DFT results

Task: estimate the r2SCAN+rVV10 result for the reaction SiH2* → SiH* + H* (decomposition of an adsorbed fragment; the group's H moves to a surface Si atom that is two bonds from its site) bridging the two atoms of one dimer (Si and Si) on otherwise bare Si(001)-(2×1) strained +1.5% in plane (surface cell area 2.44 nm²).
Answer: zero-point energy correction to the activation energy -0.10 eV

Task: estimate the r2SCAN+rVV10 result for the reaction Cl* + H* → HCl(g) (recombinative desorption) at two top atoms that surface each other across a trough (Si-Cl and Ge-H) on otherwise H-saturated Si(110) (surface cell area 1.25 nm²).
Answer: zero-point energy correction to the activation energy -0.09 eV and zero-point vibrational energy (ZPVE) correction to the reaction energy for forming the separated products -0.07 eV

Q: What does r2SCAN+rVV10 give for the etch step (*O)2SiCl2 + HCl(g) + H2O(g) → (*O)SiCl3 + *OH + H2O(g) (HCl breaking the Si-O back bond, with H2O as the proton's relay; once the site has reacted with 1 HCl) on amorphous SiO2 with 4.1 OH per nm² (at the Si that starts bonded to O at 1.60, O at 1.61, Cl at 2.02 and Cl at 2.04 Å, whose 1.61 Å bond breaks, 1.45 nm² cell) (remark: one patch of a glass that a learned potential made; one site of one small amorphous model; the surface is metastable, as it has a lower form)?
A: The zero-point vibrational energy (ZPVE) correction to the barrier height from the adsorbed state is 0.07 eV, the change in zero-point energy from the separated reactants to the transition state is 0.21 eV, the E_coads(with ZPE) − E_coads(without ZPE) for both molecules before reaction is 0.14 eV and the zero-point energy correction to the reaction energy from separated reactants to separated products is 0.12 eV.

Q: What does r2SCAN+rVV10 give for the etch step (*C)3SiH + HF(g) → (*C)2SiHF + *CH (HF breaking the Si-C back bond) on hydrogen-terminated 4H-SiC(0001) with one Si-H bond per top-layer Si atom (0.98 nm² supercell) (remark: on the hexagonally stacked one of this polytype's two terraces)?
A: The zero-point vibrational energy (ZPVE) correction to the barrier height from the adsorbed state is -0.03 eV, the change in zero-point energy from the separated reactants to the transition state is -0.02 eV, the zero-point vibrational energy (ZPVE) correction to the pre-reaction adsorption energy is 0.01 eV and the ZPE correction to the reaction energy (separated reactants → product) is 0.13 eV.

Q: What does r2SCAN+rVV10 give for the etch step Cl2(g) → Cl (held as an anion, near the surface but with no covalent bond to it) + Cl (on the site's own Ge and its neighbour Ge), with the surface's Ge-Ge parted (the first reaction of Cl2 near the Ge-Ge back bond of (*Ge)2(*GeCl)GeCl) on germanium (100)-(2×1) with a single chlorine on each dimer atom (surface unit cell of 1.28 nm²) (remark: the saddle covers only part of the step)?
A: The ΔE_ZPE for the barrier measured from the adsorbed state is -0.01 eV and the zero-point vibrational energy correction to the TS energy, with separated reactants as the zero of energy is 0.01 eV.